Computed values

Within r2SCAN, Ti₂VFe intermetallic (P4/mmm) is found to have a mean atomic spin moment of vanadium including its induced spin density of 2.5 Bohr magnetons and a mean atomic spin moment of iron including its induced spin density of 0.35 Bohr magnetons.
Ag₃PdBr₈ (silver palladium bromide) (R3̄m) was studied in r2SCAN, where its mean atomic spin moment of palladium including its induced spin density equals 0.26 Bohr magnetons.
MnIrO₆ (manganese iridium oxide) (C2) was studied in r2SCAN, where its mean atomic spin moment of manganese including its induced spin density equals 2.37 Bohr magnetons and its mean atomic spin moment of iridium including its induced spin density equals 0.81 Bohr magnetons.
Within r2SCAN, L12 Pd₃Au is found to have a mean atomic spin moment of palladium including its induced spin density of 0.18 Bohr magnetons.
CuCoAlO₄ (copper cobalt aluminum oxide) (P4₁22) was studied in r2SCAN, where its mean atomic spin moment of copper including its induced spin density equals 1.74 Bohr magnetons and its mean atomic spin moment of cobalt including its induced spin density equals 2.92 Bohr magnetons.
Cu₆CrO₈ (copper chromium oxide) (Pm3̄) was studied in r2SCAN, where its mean atomic spin moment of copper including its induced spin density equals 0.75 Bohr magnetons and its mean atomic spin moment of chromium including its induced spin density equals 2.05 Bohr magnetons.
Sc₄Co₂IrCu intermetallic (R3̄m) was studied in r2SCAN, where its mean atomic spin moment of cobalt including its induced spin density equals 0.82 Bohr magnetons.
WCr₄Ir intermetallic (F4̄3m) was studied in r2SCAN, where its mean atomic spin moment of chromium including its induced spin density equals 0.42 Bohr magnetons.